First-principles data

Calculations on a (100)-oriented Fe₂₁Mn₂B₆ surface [Fm3̄m] with r2SCAN yield a surface energy γ of 2.61 J/m^2.
Calculations on the (102) surface of Hg3BeS4 [I-42m] with r2SCAN yield a surface energy γ of 0.29 J/m^2.
Calculations on the (110) surface of UFeZn2 [P21/m] with r2SCAN yield a surface energy γ of 1.58 J/m^2.
Calculations on a (113)-oriented Sn₄NiLa₂ surface [Amm2] (non-spin-polarized) with r2SCAN yield a surface energy γ of 0.84 J/m^2.
Calculations on a (110)-oriented InBa₃O surface [Pm3̄m] with r2SCAN yield a surface energy γ of 0.47 J/m^2.
With r2SCAN, we obtain for a (110)-oriented Sn₂Cu₄Sr surface [I4/mcm] a surface energy γ of 0.95 J/m^2.
Calculations on a (331)-oriented HgCs₂Te surface [Fm3̄m] with r²SCAN+rVV10 (remark: perhaps lowered by a distortion) yield a surface energy γ of 0.27 J/m^2.
Calculations on a (100)-oriented Hf₇N₈ surface [Fm3̄m] with r2SCAN yield a surface energy γ of 1.59 J/m^2.
With r2SCAN, we obtain for a (101̄1)-oriented Fe₇W₆ mu phase surface a surface energy γ of 3.15 J/m^2.
Calculations on a (301)-oriented Ta₈Ti surface [I4/mmm] with PBEsol yield a surface energy γ of 2.51 J/m^2.
Calculations on a (101̄2)-oriented Ta₄H₃Se₂S₆ surface [P6̄m2] with r2SCAN (remark: may be polar) yield a surface energy γ of 1.10 J/m^2.
With r²SCAN+rVV10, we obtain for a (112)-oriented Cu₂SBr surface [I4̄2d] a surface energy γ of 0.50 J/m^2.
With r2SCAN, we obtain for a (110)-oriented Ga₂Pd₆La₃ surface [Im3̄m] a surface energy γ of 1.09 J/m^2.
Calculations on a (111)-oriented IrOsHf₂ surface [Fm3̄m] with r²SCAN+rVV10 yield a surface energy γ of 2.52 J/m^2.
With r2SCAN, we obtain for a (0001)-oriented Zr₄RbS₈ surface [R3̄m] a surface energy γ of 0.13 J/m^2.
Calculations on a (110)-oriented chalcopyrite InCuS₂ surface [I4̄2d] with r2SCAN yield a surface energy γ of 0.52 J/m^2.